First-principles data

crystal & symmetry & case & theory & remark & result \\
\hline
cubic Y2O3 & Ia-3 & Ge on Y's site next to Ge on Y's site, in its lowest form at each charge & r2SCAN & not checked against measurements & (2-/0) level relative to the valence band maximum 3.35 eV; dε(0/-2)/dP, referenced to the VBM 46 meV/GPa; pressure coefficient of the (0/-2) transition level relative to the conduction band, as depth below the CBM -19 meV/GPa \\
alpha-Al$_{2}$O$_{3}$ & - & $\mathrm{V_{O}}$-$\mathrm{V_{O}}$, net spin 1 μB at charge +3 and 0 μB at charge +2 & r2SCAN & one charge is never the lowest (negative U); the pair isn't bound at some charges; this method missed its lab check & (2+/3+) level relative to the valence band maximum 1.94 eV; (2+/3+) level's depth below the conduction band minimum 5.21 eV \\
Al3 In1 P4 & P-43m & point defect $\mathrm{Cr_{In}}$, an ordered alloy & DD-RSH-CAM & less sure for a partly filled d or f shell; this method missed its lab check & (0/+) level relative to the valence band maximum 0.24 eV; donor ionization energy (0/+) 2.31 eV; acceptor ionization energy (-/0) 1.05 eV; (-/0) level's depth below the conduction band minimum 1.50 eV \\
wurtzite AlN & P6$_{3}$mc & point defect $\mathrm{Au_{Al}}$, net spin 2 μB at charge 0 and 1 μB at charge -1 & r2SCAN & this method missed its lab check & acceptor ionization energy (-/0) 1.58 eV; (-/0) level's depth below the conduction band minimum 3.33 eV \\
tetragonal perovskite PbTiO$_{3}$ & - & point defect $\mathrm{Mo_{i}}$ & HSE06 & a lower state may be missing; less sure for a partly filled d or f shell; a charge may not be stable; the host's gap is unsure; this method missed its lab check & (+/2+) level relative to the valence band maximum 2.18 eV; (+/2+) level's depth below the conduction band minimum 0.94 eV; (0/+) level relative to the valence band maximum 2.42 eV; donor ionization energy (0/+) 0.70 eV \\
m-HfO$_{2}$ & - & $\mathrm{C_{O}}$-$\mathrm{V_{O}}$, on the O site with 4 Hf neighbours at a mean 2.20 Å and the O site with 3 Hf neighbours at a mean 2.08 Å, net spin 0 μB at charge +2 and 1 μB at charge +1, in a metastable form at charge +2 & HSE06 & one charge is never the lowest (negative U) & (+/2+) level relative to the valence band maximum 1.92 eV; (+/2+) level's depth below the conduction band minimum 3.80 eV \\
rutile GeO$_{2}$ & - & point defect $\mathrm{Ag_{Ge}}$, net spin 1 μB at charge 0 and 2 μB at charge -1 & HSE06 & - & acceptor ionization energy (-/0) 1.46 eV; (-/0) level's depth below the conduction band minimum 2.32 eV \\
stibnite Sb$_{2}$S$_{3}$ & Pnma & point defect $\mathrm{Cd_{Sb}}$, on the 4c site with 6 S neighbours at a mean 2.84 Å & DD-RSH-CAM & this method missed its lab check & (-/+) level relative to the valence band maximum 0.50 eV; (-/+) level's depth below the conduction band minimum 1.31 eV \\
cubic BAs & - & point defect $\mathrm{Cr_{B}}$, in its lowest form at each charge & DD-r2SCAN & not checked against measurements & (0/+) level relative to the valence band maximum 0.38 eV; dε(+1/0)/dP, referenced to the VBM 1 meV/GPa; pressure coefficient of the (+1/0) transition level relative to the conduction band, as depth below the CBM -8 meV/GPa \\
zinc-blende GaAs & - & $\mathrm{Si_{As}}$-$\mathrm{V_{Ga}}$, net spin 0 μB at charge 0 and 1 μB at charge -1 & HISS & it has rearranged away from the named sites; the same atoms are lower as another defect; one charge is never the lowest (negative U); this method missed its lab check & acceptor ionization energy (-/0) 0.59 eV; (-/0) level's depth below the conduction band minimum 1.12 eV \\
hexagonal La$_{2}$O$_{3}$ & - & point defect $\mathrm{Ti_{La}}$, net spin 0 μB at charge +1 and 1 μB at charge 0 & HSE06 & - & (0/+) level relative to the valence band maximum 4.08 eV; donor ionization energy (0/+) 1.16 eV \\
monoclinic ZrO$_{2}$ & P2$_{1}$/c & $\mathrm{Ca_{Zr}}$-$\mathrm{V_{O}}$, in its lowest form at each charge & DD-r2SCAN & its two charges lie on unlike sites or axes; not checked against measurements & acceptor ionization energy (-/0) 4.58 eV; dε(0/-1)/dP, referenced to the VBM 9 meV/GPa; pressure coefficient of the (0/-1) transition level relative to the conduction band, as depth below the CBM -7 meV/GPa \\
Al2 As1 Sb1 & P-4m2 & point defect $\mathrm{Ge_{As}}$, an ordered alloy & DD-RSH-CAM & spin-orbit coupling matters here, and is left out; may be too deep; this method missed its lab check & acceptor ionization energy (-/0) 0.28 eV; (-/0) level's depth below the conduction band minimum 1.14 eV \\
As1 In4 P3 & P-43m & point defect $\mathrm{Te_{P}}$, an ordered alloy & r2SCAN+rVV10 with HSE06 band edges + a hydrogenic model with r2SCAN's band mass & this method missed its lab check & (0/+) level relative to the valence band maximum 1.14 eV; donor ionization energy (0/+) 0.01 eV \\
Y_Mo–H_ad complex in free-standing monolayer 2H-MoS$_{2}$ & - & - & HSE06 & an unsure charge correction; such values missed their lab check & (2-/-) level relative to the valence band maximum 2.04 eV; (2-/-) level's depth below the conduction band minimum 0.18 eV; ε(-1/-2) vs. vacuum -4.33 eV \\
sinoite (Si$_{2}$N$_{2}$O) & - & $\mathrm{Al_{Si}}$-$\mathrm{V_{O}}$, in its lowest form at each charge & HSE06 & not checked against measurements & (-/+) level relative to the valence band maximum 2.12 eV; dε(+1/-1)/dP, referenced to the VBM -23 meV/GPa; pressure coefficient of the (+1/-1) transition level relative to the conduction band, as depth below the CBM 81 meV/GPa \\
beta-Ga$_{2}$O$_{3}$ & C2/m & $\mathrm{Ca_{Ga}}$-$\mathrm{Sn_{Ga}}$, in its lowest form at each charge & HSEsol & not checked against measurements & (0/+) level relative to the valence band maximum 0.45 eV; dε(+1/0)/dP, referenced to the VBM 11 meV/GPa; pressure coefficient of the (+1/0) transition level relative to the conduction band, as depth below the CBM 33 meV/GPa \\
Ga1 In1 O4 Zn1 & R3m & point defect $\mathrm{Co_{In}}$ & r2SCAN with HSE06 band edges & less sure for a partly filled d or f shell; the host's gap may be too narrow; this method missed its lab check & (0/+) level relative to the valence band maximum 1.16 eV; donor ionization energy (0/+) 1.87 eV; acceptor ionization energy (-/0) 2.62 eV; (-/0) level's depth below the conduction band minimum 0.40 eV \\
Ni atom dissolved interstitially in amorphous TiO$_{2}$ & - & mean over cells' lowest sites & DD-PBE0 on r2SCAN geometries & not checked against measurements; a learned potential made the glass & (2+/3+) level relative to the valence band maximum 1.24 eV \\
rhombohedral perovskite LaAlO$_{3}$ & - & point defect $\mathrm{B_{La}}$ & DD-RSH-CAM & r2SCAN misplaces the host's 4f levels; a lower state may be missing; the host's gap may be too wide & (0/+) level relative to the valence band maximum 1.35 eV; donor ionization energy (0/+) 5.07 eV; (2-/0) level relative to the valence band maximum 5.84 eV; (2-/0) level's depth below the conduction band minimum 0.58 eV \\
HfSiO4 & I41/amd & C on Hf's site & DD-RSH-CAM & - & (0/+) level relative to the valence band maximum 2.42 eV; donor ionization energy (0/+) 6.47 eV; acceptor ionization energy (-/0) 5.08 eV; (-/0) level's depth below the conduction band minimum 3.81 eV; (2-/-) level relative to the valence band maximum 5.93 eV; (2-/-) level's depth below the conduction band minimum 2.97 eV \\
B4 ZnO & - & $\mathrm{N_{O}}$-$\mathrm{S_{O}}$, in its lowest form at each charge & r2SCAN & its two charges lie on unlike sites or axes; not checked against measurements & acceptor ionization energy (-/0) 0.89 eV; dε(0/-1)/dP, referenced to the VBM -1 meV/GPa; pressure coefficient of the (0/-1) transition level relative to the conduction band, as depth below the CBM 11 meV/GPa \\
α-quartz SiO2 & P3221 & S on O's site next to Sn on Si's site, net spin 0 μB at charge +2 and 1 μB at charge +1, in a metastable form at charge +2 & HSE06 & it has rearranged away from the named sites; one charge is never the lowest (negative U) & (+/2+) level relative to the valence band maximum 0.46 eV; (+/2+) level's depth below the conduction band minimum 7.36 eV \\
4H-SiC & - & $\mathrm{S_{C}}$-$\mathrm{V_{C}}$, on the hexagonal site of C and the quasi-cubic site of C, net spin 0 μB at charge +2 and 1 μB at charge +1 & HISS & this method missed its lab check & (+/2+) level relative to the valence band maximum 1.82 eV; (+/2+) level's depth below the conduction band minimum 1.86 eV \\